Simulation summary

pair of neutral V and Ta atoms in vacuum, lowest-energy state found, classical scattering from the repulsive branch, as a function of c.m. collision energy
functional: scalar-relativistic PBE0
remark: not checked against measurements
momentum-transfer cross section (at 100 eV): 3.84 Å²
momentum-transfer cross section (at 300 eV): 2.54 Å²
momentum-transfer cross section (at 1000 eV): 1.48 Å²
momentum-transfer cross section (at 3000 eV): 0.801 Å²

pair of neutral Mo and Au atoms in vacuum, lowest-energy state found, classical scattering from the repulsive branch, as a function of c.m. collision energy
functional: scalar-relativistic LDA
remark: not checked against measurements
momentum-transfer cross section (at 100 eV): 5.14 Å²
momentum-transfer cross section (at 300 eV): 3.40 Å²
momentum-transfer cross section (at 1000 eV): 2.01 Å²
momentum-transfer cross section (at 3000 eV): 1.13 Å²

pair of neutral C and Ca atoms in vacuum, lowest-energy state found, classical scattering from the repulsive branch, as a function of c.m. collision energy
functional: scalar-relativistic CCSD(T)
remark: not checked against measurements
momentum-transfer cross section (at 100 eV): 1.98 Å²
momentum-transfer cross section (at 300 eV): 1.12 Å²
momentum-transfer cross section (at 1000 eV): 0.462 Å²
momentum-transfer cross section (at 3000 eV): 0.180 Å²

pair of neutral Rb and Hg atoms in vacuum, lowest-energy state found, classical scattering from the repulsive branch, as a function of c.m. collision energy
functional: scalar-relativistic PBE0
remark: not checked against measurements
momentum-transfer cross section (at 100 eV): 5.40 Å²
momentum-transfer cross section (at 300 eV): 3.44 Å²
momentum-transfer cross section (at 1000 eV): 1.97 Å²
momentum-transfer cross section (at 3000 eV): 1.08 Å²

pair of neutral Mg and Br atoms in vacuum, lowest-energy state found, classical scattering from the repulsive branch, as a function of c.m. collision energy
functional: scalar-relativistic LDA
remark: not checked against measurements
momentum-transfer cross section (at 100 eV): 3.30 Å²

an isolated pair of neutral Ne and In atoms, lowest electronic state found, classical scattering by the repulsive part of the potential, by centre-of-mass energy
functional: scalar-relativistic ωB97M-V
remark: not checked against measurements
momentum-transfer cross section (at 100 eV): 3.46 Å²
momentum-transfer cross section (at 300 eV): 2.03 Å²
momentum-transfer cross section (at 1000 eV): 0.993 Å²
momentum-transfer cross section (at 3000 eV): 0.466 Å²

an isolated pair of neutral Co and Ru atoms, lowest electronic state found, classical scattering by the repulsive part of the potential, by centre-of-mass energy
functional: scalar-relativistic r2SCAN
remark: not checked against measurements
momentum-transfer cross section (at 100 eV): 3.65 Å²
momentum-transfer cross section (at 300 eV): 2.38 Å²
momentum-transfer cross section (at 1000 eV): 1.37 Å²
momentum-transfer cross section (at 3000 eV): 0.741 Å²

pair of neutral Tc and Rh atoms in vacuum, lowest-energy state found, classical scattering from the repulsive branch, as a function of c.m. collision energy
functional: scalar-relativistic r2SCAN
remark: not checked against measurements
momentum-transfer cross section (at 100 eV): 4.45 Å²
momentum-transfer cross section (at 300 eV): 3.01 Å²
momentum-transfer cross section (at 1000 eV): 1.79 Å²
momentum-transfer cross section (at 3000 eV): 0.968 Å²

pair of neutral P and Ti atoms in vacuum, lowest-energy state found, classical scattering from the repulsive branch, as a function of c.m. collision energy
functional: scalar-relativistic PBE0
remark: not checked against measurements
momentum-transfer cross section (at 100 eV): 3.16 Å²
momentum-transfer cross section (at 300 eV): 1.88 Å²
momentum-transfer cross section (at 1000 eV): 0.849 Å²
momentum-transfer cross section (at 3000 eV): 0.375 Å²

pair of neutral Rh and Bi atoms in vacuum, lowest-energy state found, classical scattering from the repulsive branch, as a function of c.m. collision energy
functional: scalar-relativistic PBE0
remark: not checked against measurements
momentum-transfer cross section (at 100 eV): 5.75 Å²
momentum-transfer cross section (at 300 eV): 3.79 Å²
momentum-transfer cross section (at 1000 eV): 2.18 Å²
momentum-transfer cross section (at 3000 eV): 1.22 Å²

pair of neutral V and Mn atoms in vacuum, lowest-energy state found, classical scattering from the repulsive branch, as a function of c.m. collision energy
functional: scalar-relativistic LDA
remark: not checked against measurements
momentum-transfer cross section (at 100 eV): 2.69 Å²
momentum-transfer cross section (at 300 eV): 1.74 Å²
momentum-transfer cross section (at 1000 eV): 0.983 Å²
momentum-transfer cross section (at 3000 eV): 0.497 Å²

pair of neutral P and Sc atoms in vacuum, lowest-energy state found, classical scattering from the repulsive branch, as a function of c.m. collision energy
functional: scalar-relativistic PBE0
remark: not checked against measurements
momentum-transfer cross section (at 100 eV): 3.26 Å²
momentum-transfer cross section (at 300 eV): 1.90 Å²
momentum-transfer cross section (at 1000 eV): 0.839 Å²
momentum-transfer cross section (at 3000 eV): 0.368 Å²

pair of neutral B and Pd atoms in vacuum, lowest-energy state found, classical scattering from the repulsive branch, as a function of c.m. collision energy
functional: scalar-relativistic MP2
remark: not checked against measurements; less sure, as one determinant describes the pair poorly
momentum-transfer cross section (at 100 eV): 2.28 Å²
momentum-transfer cross section (at 300 eV): 1.37 Å²
momentum-transfer cross section (at 1000 eV): 0.631 Å²
momentum-transfer cross section (at 3000 eV): 0.273 Å²

neutral Sc atom interacting with a second neutral Sc atom in vacuum, lowest-energy state found, classical scattering from the repulsive branch, as a function of c.m. collision energy
functional: scalar-relativistic r2SCAN
remark: not checked against measurements
momentum-transfer cross section (at 100 eV): 3.33 Å²
momentum-transfer cross section (at 300 eV): 1.92 Å²
momentum-transfer cross section (at 1000 eV): 0.964 Å²
momentum-transfer cross section (at 3000 eV): 0.444 Å²

pair of neutral Sb and Ba atoms in vacuum, lowest-energy state found, classical scattering from the repulsive branch, as a function of c.m. collision energy
functional: scalar-relativistic CCSD(T)
remark: not checked against measurements
momentum-transfer cross section (at 100 eV): 6.38 Å²
momentum-transfer cross section (at 300 eV): 3.93 Å²
momentum-transfer cross section (at 1000 eV): 2.17 Å²
momentum-transfer cross section (at 3000 eV): 1.15 Å²

an isolated pair of neutral Cl and I atoms, lowest electronic state found, classical scattering by the repulsive part of the potential, by centre-of-mass energy
functional: scalar-relativistic CCSD(T)
remark: not checked against measurements
momentum-transfer cross section (at 100 eV): 4.71 Å²
momentum-transfer cross section (at 300 eV): 2.81 Å²
momentum-transfer cross section (at 1000 eV): 1.41 Å²

pair of neutral Si and Re atoms in vacuum, lowest-energy state found, classical scattering from the repulsive branch, as a function of c.m. collision energy
functional: scalar-relativistic r2SCAN
remark: not checked against measurements
momentum-transfer cross section (at 100 eV): 3.92 Å²
momentum-transfer cross section (at 300 eV): 2.42 Å²
momentum-transfer cross section (at 1000 eV): 1.26 Å²
momentum-transfer cross section (at 3000 eV): 0.643 Å²

pair of neutral Ge and Ir atoms in vacuum, lowest-energy state found, classical scattering from the repulsive branch, as a function of c.m. collision energy
functional: scalar-relativistic LDA
remark: not checked against measurements
momentum-transfer cross section (at 100 eV): 4.52 Å²
momentum-transfer cross section (at 300 eV): 2.99 Å²
momentum-transfer cross section (at 1000 eV): 1.70 Å²
momentum-transfer cross section (at 3000 eV): 0.958 Å²

pair of neutral O and V atoms in vacuum, lowest-energy state found, classical scattering from the repulsive branch, as a function of c.m. collision energy
functional: scalar-relativistic r2SCAN
remark: not checked against measurements
momentum-transfer cross section (at 100 eV): 1.95 Å²
momentum-transfer cross section (at 300 eV): 1.18 Å²
momentum-transfer cross section (at 1000 eV): 0.576 Å²
momentum-transfer cross section (at 3000 eV): 0.237 Å²

an isolated pair of neutral Fe and Kr atoms, lowest electronic state found, classical scattering by the repulsive part of the potential, by centre-of-mass energy
functional: scalar-relativistic Hartree-Fock
remark: not checked against measurements
momentum-transfer cross section (at 100 eV): 4.01 Å²
momentum-transfer cross section (at 300 eV): 2.42 Å²
momentum-transfer cross section (at 1000 eV): 1.30 Å²
momentum-transfer cross section (at 3000 eV): 0.650 Å²

pair of neutral Ru and La atoms in vacuum, lowest-energy state found, classical scattering from the repulsive branch, as a function of c.m. collision energy
functional: scalar-relativistic MP2
remark: not checked against measurements; less sure, as one determinant describes the pair poorly; far from CCSD(T), as second order isn't enough
momentum-transfer cross section (at 100 eV): 4.95 Å²
momentum-transfer cross section (at 300 eV): 3.41 Å²
momentum-transfer cross section (at 1000 eV): 1.98 Å²

pair of neutral Mo and Pd atoms in vacuum, lowest-energy state found, classical scattering from the repulsive branch, as a function of c.m. collision energy
functional: scalar-relativistic CCSD(T)
remark: not checked against measurements; less sure, as one determinant describes the pair poorly
momentum-transfer cross section (at 100 eV): 4.60 Å²
momentum-transfer cross section (at 300 eV): 3.05 Å²
momentum-transfer cross section (at 1000 eV): 1.79 Å²
momentum-transfer cross section (at 3000 eV): 0.970 Å²

an isolated pair of neutral Tc and Ag atoms, lowest electronic state found, classical scattering by the repulsive part of the potential, by centre-of-mass energy
functional: scalar-relativistic ωB97M-V
remark: not checked against measurements
momentum-transfer cross section (at 100 eV): 4.85 Å²
momentum-transfer cross section (at 300 eV): 3.12 Å²
momentum-transfer cross section (at 1000 eV): 1.82 Å²
momentum-transfer cross section (at 3000 eV): 0.994 Å²

an isolated pair of neutral Co and As atoms, lowest electronic state found, classical scattering by the repulsive part of the potential, by centre-of-mass energy
functional: scalar-relativistic CCSD(T)
remark: not checked against measurements; less sure, as one determinant describes the pair poorly
momentum-transfer cross section (at 100 eV): 3.59 Å²